We ran r2SCAN+D3(BJ) on a 2D sheet of TaSn₂S₆ (#12) (1 layer) and found that its electronic density of states near the Fermi level (within about 0.2 eV) is 0.171 states/eV per atom.
When Ag₃SeF₂ (#71) is calculated with r2SCAN+SOC, the electronic density of states near the Fermi level (within about 0.2 eV) is 0.254 states/eV per atom.